crystal & case & functional & remark & initial-state O 1s binding-energy shift (relative to its element's mean in the defect-free film) [eV] & initial-state O 1s binding-energy shift (relative to the same atom without the defect) [eV] \\
\hline
amorphous indium gallium zinc oxide with an atomic ratio of In:Ga:Zn = 1:4:1 & O atom (bonded to 2 Ga and 1 Zn; 3.04 Å from the defect) at an O vacancy (charge 0; the missing O was bonded to 1 In, 2 Ga and 1 Zn; nearest metals Ga at 1.5 Å, Zn at 1.8 Å, In at 2.3 Å, Ga at 2.8 Å and Zn at 3.1 Å) & r2SCAN & not checked against measurements; a learned potential made the glass; with the core hole its sign may differ & -0.32 & 0.08 \\
amorphous InGaZnO4 with a low mass density of 4.75 g cm⁻³ & O atom (bonded to 2 In and 1 Zn; 3.59 Å from the defect) at an O vacancy with one H 4.1 Å away (charge +1; as H on metal; the missing O was bonded to 2 Ga and 1 Zn; the metals nearest to the vacant site are Zn at 2.0 Å, Ga at 2.5 Å, Ga at 3.3 Å, In at 3.6 Å and In at 3.7 Å) & r2SCAN & not checked against measurements; a learned potential made the glass; includes a lasting rearrangement of the glass; without the cell's charged background, about 0.2 eV higher per unit of positive charge; with the core hole its sign may differ & -0.53 & -0.25 \\
amorphous indium gallium zinc oxide with an atomic ratio of In:Ga:Zn = 5:1:6 & O atom (bonded to 2 In and 2 Zn; 3.01 Å from the defect) at an O vacancy with one H 2.7 Å away (charge -1; as H on metal; the missing O was bonded to 1 In and 3 Zn; the metals nearest to the vacant site are Zn at 1.6 Å, Zn at 1.8 Å, In at 2.0 Å, Zn at 2.2 Å and Zn at 3.1 Å) & r2SCAN & not checked against measurements; a learned potential made the glass; it may ionize in a larger cell; metals trap two of the electrons, and in HSE06 such forms are almost never as stable as charge +1; without the cell's charged background, about 0.2 eV higher per unit of positive charge; with the core hole its sign may differ & -0.26 & 0.00 \\
a-Ga-Zn-O (cation ratio Ga:Zn = 2:1) & O atom (neighbours Ga at 1.90 Å (which has 4 O), Ga at 1.90 Å (4 O), Ga at 2.01 Å (5 O), Zn at 2.22 Å (5 O); 2.72 Å from the defect) at an O vacancy (charge +2; the missing O was bonded to 2 Ga and 1 Zn; nearest metals Zn at 2.4 Å, Ga at 2.5 Å, Ga at 2.8 Å, Ga at 2.9 Å and Zn at 3.3 Å) & r2SCAN & not checked against measurements; a learned potential made the glass; without the cell's charged background, about 0.2 eV higher per unit of positive charge; with the core hole its sign may differ & 0.66 & 0.42 \\
a-In-Zn-O (cation ratio In:Zn = 1:2) & O atom (bonded to 2 In and 2 Zn; 3.29 Å from the defect) at interstitial H (charge -1; as H on metal; nearest metals Zn at 1.6 Å, In at 1.8 Å, Zn at 2.3 Å, Zn at 3.3 Å and In at 3.4 Å) & r2SCAN & not checked against measurements; a learned potential made the glass; usually not the lowest form at this charge; without the cell's charged background, about 0.2 eV higher per unit of positive charge; with the core hole its sign may differ & 0.11 & -0.27 \\
amorphous indium gallium zinc oxide with an atomic ratio of In:Ga:Zn = 2:1:2 & O atom (bonded to 1 In, 1 Ga and 1 Zn; 2.61 Å from the defect) at interstitial H (charge -1; as H on metal; nearest metals In at 1.8 Å, Zn at 1.9 Å, Ga at 2.7 Å, Zn at 2.8 Å and In at 3.6 Å) & r2SCAN & not checked against measurements; a learned potential made the glass; usually not the lowest form at this charge; includes a lasting rearrangement of the glass; without the cell's charged background, about 0.2 eV higher per unit of positive charge; with the core hole its sign may differ & -0.55 & -0.13 \\
amorphous indium gallium zinc oxide with an atomic ratio of In:Ga:Zn = 2:3:1 & O atom (bonded to 2 Ga and 1 Zn; 3.10 Å from the defect) at an O vacancy with one H 3.0 Å away (charge -1; as H on metal; the missing O was bonded to 2 Ga and 1 Zn; the metals nearest to the vacant site are Zn at 1.8 Å, In at 2.0 Å, In at 2.5 Å, Ga at 3.3 Å and Ga at 3.5 Å) & r2SCAN & not checked against measurements; a learned potential made the glass; metals trap two of the electrons, and in HSE06 such forms are almost never as stable as charge +1; includes a lasting rearrangement of the glass; without the cell's charged background, about 0.2 eV higher per unit of positive charge; with the core hole its sign may differ & 0.05 & 0.22 \\
amorphous Ga2O3 & O atom (bonded to 3 Ga; 3.25 Å from the defect) at interstitial H (charge -1; as a hydroxyl; nearest metals Ga at 2.5 Å, Ga at 2.5 Å, Ga at 2.8 Å, Ga at 2.9 Å and Ga at 3.1 Å) & r2SCAN & not checked against measurements; a learned potential made the glass; metals trap two of the electrons; without the cell's charged background, about 0.2 eV higher per unit of positive charge; with the core hole its sign may differ & -0.47 & -0.13 \\
a-In-Ga-O (cation ratio In:Ga = 1:5) & O atom (bonded to 2 In and 2 Ga; 3.71 Å from the defect) at interstitial H (charge -1; as H on metal; nearest metals Ga at 1.5 Å, In at 2.2 Å, Ga at 2.7 Å, Ga at 3.1 Å and Ga at 3.2 Å) & r2SCAN & not checked against measurements; a learned potential made the glass; usually not the lowest form at this charge; without the cell's charged background, about 0.2 eV higher per unit of positive charge; with the core hole its sign may differ & 0.66 & 0.03 \\
amorphous In-Ga-Zn oxide (In:Ga:Zn = 5:1:3) & O atom (bonded to 1 In and 3 Zn; 3.78 Å from the defect) at an O vacancy holding one H (charge -1; as H on metal; the missing O was bonded to 1 In, 1 Ga and 1 Zn; nearest metals Zn at 1.5 Å, In at 2.1 Å, Ga at 2.5 Å, Zn at 3.3 Å and Zn at 3.4 Å) & r2SCAN & not checked against measurements; a learned potential made the glass; it may ionize in a larger cell; metals trap two of the electrons, and in HSE06 such forms are almost never as stable as charge +1; without the cell's charged background, about 0.2 eV higher per unit of positive charge; with the core hole its sign may differ & -0.18 & -0.21 \\
a-In-Ga-O (cation ratio In:Ga = 2:1) & O atom (bonded to 3 In and 1 Ga; 3.11 Å from the defect) at interstitial H (charge +1; as a hydroxyl; nearest metals In at 2.5 Å, In at 2.6 Å, In at 2.8 Å, Ga at 2.8 Å and In at 3.1 Å) & r2SCAN & not checked against measurements; a learned potential made the glass; without the cell's charged background, about 0.2 eV higher per unit of positive charge; with the core hole its sign may differ & 0.19 & 0.04 \\
amorphous In-Ga-Zn oxide (In:Ga:Zn = 3:2:1) & O atom (bonded to 2 In, 1 Ga and 1 Zn; 3.51 Å from the defect) at an O vacancy holding one H (charge -1; as H on metal; the missing O was bonded to 1 In and 2 Ga; nearest metals Ga at 1.8 Å, In at 2.4 Å, Ga at 2.8 Å, In at 3.4 Å and Ga at 3.5 Å) & r2SCAN & not checked against measurements; a learned potential made the glass; it may ionize in a larger cell; metals trap two of the electrons, and in HSE06 such forms are almost never as stable as charge +1; without the cell's charged background, about 0.2 eV higher per unit of positive charge; with the core hole its sign may differ & -0.13 & -0.09 \\
amorphous indium gallium zinc oxide with an atomic ratio of In:Ga:Zn = 2:1:3 & O atom (bonded to 1 In, 1 Ga and 2 Zn; 3.84 Å from the defect) at interstitial H (charge +1; as a hydroxyl; nearest metals In at 2.5 Å, In at 2.7 Å, In at 2.8 Å, Zn at 2.9 Å and Zn at 3.1 Å) & r2SCAN & not checked against measurements; a learned potential made the glass; without the cell's charged background, about 0.2 eV higher per unit of positive charge; with the core hole its sign may differ & 0.76 & 0.09 \\
amorphous In-Ga-Zn oxide (In:Ga:Zn = 4:1:1) & O atom (bonded to 4 In; 2.67 Å from the defect) at interstitial H (charge -1; as H on metal; nearest metals Zn at 1.6 Å, In at 2.4 Å, Ga at 2.9 Å, In at 3.0 Å and In at 3.0 Å) & r2SCAN & not checked against measurements; a learned potential made the glass; usually not the lowest form at this charge; without the cell's charged background, about 0.2 eV higher per unit of positive charge; with the core hole its sign may differ & 0.06 & -0.11 \\
a-In-Ga-O (cation ratio In:Ga = 1:2) & O atom (bonded to 2 In and 1 Ga; 3.38 Å from the defect) at an O vacancy (charge +2; the missing O was bonded to 2 In and 2 Ga; nearest metals In at 2.0 Å, Ga at 2.3 Å, Ga at 2.4 Å, In at 2.5 Å and In at 3.5 Å) & r2SCAN & not checked against measurements; a learned potential made the glass; without the cell's charged background, about 0.2 eV higher per unit of positive charge; with the core hole its sign may differ & -0.42 & -0.02 \\
a-Ga-Zn-O (cation ratio Ga:Zn = 1:2) & O atom (bonded to 2 Ga and 2 Zn; to 1 Ga and 2 Zn without the defect; 2.61 Å from the defect) at interstitial H (charge -1; as H on metal; nearest metals Zn at 1.7 Å, Ga at 1.7 Å, Zn at 2.7 Å, Zn at 3.0 Å and Zn at 3.1 Å) & r2SCAN & not checked against measurements; a learned potential made the glass; usually not the lowest form at this charge; without the cell's charged background, about 0.2 eV higher per unit of positive charge; with the core hole its sign may differ & -0.29 & 0.40 \\
a-In-Zn-O (cation ratio In:Zn = 5:1) & O atom (neighbours In at 2.08 Å (which has 4 O), In at 2.10 Å (5 O), In at 2.17 Å (6 O); 2.49 Å from the defect) at interstitial H (charge -1; as H on metal; nearest metals In at 1.8 Å, In at 1.9 Å, In at 2.1 Å, Zn at 3.1 Å and In at 3.4 Å) & r2SCAN & not checked against measurements; a learned potential made the glass; the structure isn't a minimum in HSE06; usually not the lowest form at this charge; without the cell's charged background, about 0.2 eV higher per unit of positive charge; with the core hole its sign may differ & -0.67 & -0.96 \\
a-In-Ga-O (cation ratio In:Ga = 1:1) & O atom (bonded to 2 In and 1 Ga; 2.20 Å from the defect) at an O vacancy holding one H (charge -1; as H on metal; the missing O was bonded to 1 In and 2 Ga; nearest metals Ga at 2.0 Å, Ga at 2.2 Å, In at 2.3 Å, In at 2.8 Å and In at 3.5 Å) & r2SCAN & not checked against measurements; a learned potential made the glass; metals trap two of the electrons, and in HSE06 such forms are almost never as stable as charge +1; includes a lasting rearrangement of the glass; without the cell's charged background, about 0.2 eV higher per unit of positive charge; with the core hole its sign may differ & -0.30 & 0.23 \\
a-Ga-Zn-O (cation ratio Ga:Zn = 5:1) & O atom (bonded to 1 Ga and 2 Zn; 3.92 Å from the defect) at interstitial H (charge +1; as a hydroxyl; nearest metals Ga at 2.3 Å, Zn at 2.3 Å, Ga at 2.6 Å, Ga at 2.7 Å and Ga at 2.8 Å) & r2SCAN & not checked against measurements; a learned potential made the glass; includes a lasting rearrangement of the glass; without the cell's charged background, about 0.2 eV higher per unit of positive charge; with the core hole its sign may differ & -0.39 & 0.22 \\
a-In-Zn-O (cation ratio In:Zn = 2:1) & O atom (bonded to 2 In and 2 Zn; 2.87 Å from the defect) at an O vacancy with one H 2.7 Å away (charge -1; as H on metal; the missing O was bonded to 3 In and 1 Zn; the metals nearest to the vacant site are In at 1.5 Å, In at 2.1 Å, Zn at 2.2 Å, In at 2.4 Å and In at 3.7 Å) & r2SCAN & not checked against measurements; a learned potential made the glass; it may ionize in a larger cell; metals trap two of the electrons, and in HSE06 such forms are almost never as stable as charge +1; without the cell's charged background, about 0.2 eV higher per unit of positive charge; with the core hole its sign may differ & -0.17 & -0.11 \\
amorphous indium gallium zinc oxide with an atomic ratio of In:Ga:Zn = 10:1:1 & O atom (bonded to 3 In; 3.67 Å from the defect) at an O vacancy holding one H (charge -1; as H on metal; the missing O was bonded to 4 In; nearest metals In at 2.0 Å, In at 2.5 Å, In at 2.5 Å, Ga at 2.7 Å and In at 3.2 Å) & r2SCAN & not checked against measurements; a learned potential made the glass; it may ionize in a larger cell; metals trap two of the electrons, and in HSE06 such forms are almost never as stable as charge +1; includes a lasting rearrangement of the glass; without the cell's charged background, about 0.2 eV higher per unit of positive charge; with the core hole its sign may differ & -0.31 & -0.04 \\
amorphous Ga-Zn oxide (Ga:Zn = 1:1) & O atom (bonded to 1 Ga and 2 Zn; 3.39 Å from the defect) at interstitial H (charge -1; as a hydroxyl; nearest metals Zn at 2.5 Å, Ga at 2.6 Å, Ga at 2.6 Å, Zn at 2.7 Å and Zn at 2.9 Å) & r2SCAN & not checked against measurements; a learned potential made the glass; metals trap two of the electrons; without the cell's charged background, about 0.2 eV higher per unit of positive charge; with the core hole its sign may differ & -0.56 & 0.02 \\
amorphous indium gallium zinc oxide with an atomic ratio of In:Ga:Zn = 2:1:1 & O atom (bonded to 3 In; 3.39 Å from the defect) at an O vacancy holding one H (charge -1; as H on metal; the missing O was bonded to 1 In, 1 Ga and 1 Zn; nearest metals Ga at 1.5 Å, In at 1.8 Å, Zn at 2.1 Å, In at 3.6 Å and In at 3.6 Å) & r2SCAN & not checked against measurements; a learned potential made the glass; it may ionize in a larger cell; metals trap two of the electrons, and in HSE06 such forms are almost never as stable as charge +1; without the cell's charged background, about 0.2 eV higher per unit of positive charge; with the core hole its sign may differ & -0.19 & -0.02 \\
amorphous In-Ga-Zn oxide (In:Ga:Zn = 1:3:6) & O atom (bonded to 4 Zn; 2.45 Å from the defect) at interstitial H (charge -1; as a hydroxyl; nearest metals Zn at 2.4 Å, Zn at 2.4 Å, Ga at 2.6 Å, In at 2.7 Å and Ga at 3.0 Å) & r2SCAN & not checked against measurements; a learned potential made the glass; metals trap two of the electrons, and in HSE06 such forms are almost never as stable as charge +1; includes a lasting rearrangement of the glass; without the cell's charged background, about 0.2 eV higher per unit of positive charge; with the core hole its sign may differ & -0.45 & -0.72 \\